Calculated properties

We ran ωB97M-V//ωB97X-D3(BJ) on the gas-phase dissociation HfCl3(OtBu)⁻ → HfCl2(OtBu)⁻ + Cl (remark: not checked against measurements) and found that its dissociation energy at 0 K is 5.00 eV.

We ran ωB97M-V//ωB97X-D3(BJ) on the gas-phase dissociation Ge(SH)3⁻ → Ge(SH)2 + SH⁻ (remark: not checked against measurements) and found that its dissociation energy at 0 K is 1.89 eV.

We ran ωB97M-V//ωB97X-D3(BJ) on the gas-phase dissociation OsMe4⁺ → OsMe3⁺ + CH3 (remark: not checked against measurements) and found that its dissociation energy at 0 K is 2.88 eV.

We ran ωB97M-V//ωB97X-D3(BJ) on the gas-phase dissociation HfBr(NMe2)2⁻ → Hf(NMe2)2⁻ + Br (remark: not checked against measurements) and found that its dissociation energy at 0 K is 4.98 eV.